Computed values

Fe2CoSn (F-43m); r2SCAN; A^U 2.4
Dy$_3$Pd$_2$Ga$_9$ intermetallic (Immm); r2SCAN; A^U 0.82
Nb$_5$W$_4$Mn intermetallic (P4/mmm); r2SCAN; A^U 0.63
Y2MgZn (P4/mmm); r2SCAN; A^U 1.4
S$_2$SeY$_4$ (R-3m); r2SCAN; A^U 1.4
La$_2$PdCu$_4$Ga$_3$ intermetallic (P-4m2); r2SCAN; A^U 0.89
Ni$_2$IrZn intermetallic (Pmm2); r2SCAN; A^U 1.2
molybdenum manganese antimonide MoMnSb (F-43m); r2SCAN; A^U 1.3